According to r²SCAN, hexagonal Cm6NiAs2 [P-62m] has a maximum local moment m_max of 7.25 μB, a volume magnetization μ0M of 2.37 T, an absolute value of the spin polarization at EF of 27 % and an energetic preference for ferromagnetism over the lowest-lying alternative ordering of 24 meV per magnetic atom.

At the r2SCAN+rVV10 level, BiCrBPTe6 [P1] (remark: the magnetic order is undecided) shows a maximum local moment m_max of 3.14 μB, a volume magnetization μ0M of 0.12 T and an energetic preference for ferromagnetism over the lowest-lying alternative ordering of 0.0 meV per magnetic atom.

At the r2SCAN+rVV10 level, tetragonal Ir2SiO7 [I41/a] shows a maximum local moment m_max of 0.36 μB and a volume magnetization μ0M of 0.00 T.

According to r²SCAN, rhombohedral Sr3InRuO6 [R-3c] (remark: the magnetic order is undecided) has a maximum local moment m_max of 0.61 μB, a volume magnetization μ0M of 0.08 T and an energetic preference for ferromagnetism over the lowest-lying alternative ordering of 1 meV per magnetic atom.

At the r2SCAN+U+rVV10 level, CuSiO3 [Pbca] shows a maximum local moment m_max of 0.76 μB, a volume magnetization μ0M of 0.00 T and an energetic preference for ferromagnetism over the lowest-lying alternative ordering of -1 meV per magnetic atom.

At the r2SCAN+rVV10 level, orthorhombic MnGeTe2 [Pmn21] shows a maximum local moment m_max of 4.15 μB, a volume magnetization μ0M of 0.00 T and an energetic preference for ferromagnetism over the lowest-lying alternative ordering of -388 meV per magnetic atom.

At the r²SCAN level, LaMn3AlN4 [I41/a] shows a maximum local moment m_max of 3.53 μB and an energetic preference for ferromagnetism over the lowest-lying alternative ordering of -367 meV per magnetic atom.

At the r2SCAN+U level, triclinic FeSc3O6 [P1] shows a maximum local moment m_max of 4.00 μB, a volume magnetization μ0M of 0.00 T and an energetic preference for ferromagnetism over the lowest-lying alternative ordering of -63 meV per magnetic atom.

At the r²SCAN level, cubic HfPtIn [F-43m] (remark: the magnetic order is undecided) shows a maximum local moment m_max of 0.14 μB, a volume magnetization μ0M of 0.08 T and an absolute value of the spin polarization at EF of 26 %.

At the r²SCAN level, monoclinic Zr6AlGe [Cm] shows a maximum local moment m_max of 0.27 μB, a volume magnetization μ0M of 0.00 T and an absolute value of the spin polarization at EF of 2 %.

According to r2SCAN+U, rhombohedral CoRh3O6 [R-3m] has a maximum local moment m_max of 2.47 μB, a volume magnetization μ0M of 0.01 T, an absolute value of the spin polarization at EF of 16 % and an energetic preference for ferromagnetism over the lowest-lying alternative ordering of -11 meV per magnetic atom.

According to r²SCAN, tetragonal TiNb5Mn9Sn5 [I-4] has a maximum local moment m_max of 3.51 μB, a volume magnetization μ0M of 0.89 T, an absolute value of the spin polarization at EF of 19 % and an energetic preference for ferromagnetism over the lowest-lying alternative ordering of 74 meV per magnetic atom.